Crystal	Space group	Case	Method	Remark	ΔE_f [eV]
YC	C2/m, #12	neutral point defect V_Y (5-fold site), supercell size: 24 atoms, chemical potential limit: C-rich	vdW-DF3-opt2	doubtful: it includes the strain energy of another functional's geometry	3.1